DFT results

thermal ALD of TiSi2 on silicon-terminated TiSi2(111) (C54 structure) with TiI4 as the precursor followed by SiH3Cl as the co-reactant, doses: 10 Pa for 2 s then 100 Pa for 10 s, with 5 s purges by a mean-field microkinetic model on rev-vdW-DF2 (worse than guessing on published processes) (remark: this model missed its lab check; some by-products' volatility is assumed; saturation is unsure, as dense layers rebuild the surface; no growth of TiSi2; that may be false, as this functional puts deposition too far uphill) -> net Si growth per cycle (100 °C) 0.00 atoms/nm², net Ti growth per cycle (100 °C) 0.00 atoms/nm², net Si growth per cycle (200 °C) 0.00 atoms/nm², net Ti growth per cycle (200 °C) 0.00 atoms/nm², net Si growth per cycle (300 °C) 0.040 atoms/nm², net Ti growth per cycle (300 °C) 0.020 atoms/nm²
thermal ALD, film: WSi2, starting surface: tetragonal WSi2(112), Si-terminated, pulse sequence: WCl5, SiH4, H2, doses: 10 Pa for 2 s then 100 Pa for 10 s then 100 Pa for 10 s, with 5 s purges by a mean-field microkinetic model on rev-vdW-DF2 (worse than guessing on published processes) (remark: this model missed its lab check; some by-products' volatility is assumed; whether it grows is reversed if a metal atom can join or leave the film with one halogen; saturation is unsure, as dense layers rebuild the surface; no growth of WSi2; that may be false, as this functional puts deposition too far uphill) -> net Si growth per cycle (100 °C) 0.00 atoms/nm², net W growth per cycle (100 °C) 0.00 atoms/nm², net Si growth per cycle (200 °C) 0.00 atoms/nm², net W growth per cycle (200 °C) 0.00 atoms/nm²